Calculated properties

formula & space group & case & theory & energy to give off solid AsF5 [eV per formula unit] & mass that the first step gives off as AsF5 [%] \\
\hline
Ag(AsF6)F & Imma & species: AsF5 & r2SCAN meta-GGA & 0.43 & 53.8 \\